Simulation summary

Task: estimate the HSE06+D3 result for C$_4$Br$_4$S$_3$ in P$\bar{1}$, no. 2 (+0.75% biaxial strain parallel to (010)).
Answer: volume 25.3 Å³ per atom

Task: estimate the r2SCAN+D4+SOC result for ordered Cd$_{0.5}$Hg$_{0.5}$S$_{0.25}$Te$_{0.75}$ in P3m1, no. 156 (+1% biaxial strain parallel to (0001)).
Answer: energy relative to the unstrained cell 1.503 meV/atom and mean in-plane stress, positive in tension 0.736 GPa

Task: estimate the r²SCAN result for gold chromium oxide (Au$_2$Cr$_2$O$_7$) in C2/m, no. 12 (with the lattice vectors of Ag$_2$Cr$_2$O$_7$).
Answer: mean distance to the nearest neighbour 1.770 Å and mean distance from the Au site to its 6 nearest neighbours 2.358 Å

Q: What does PET-OMAD-S (machine-learned potential) give for YGe in P63/mmc (started as wurtzite)?
A: The formation energy is -0.30 eV per atom.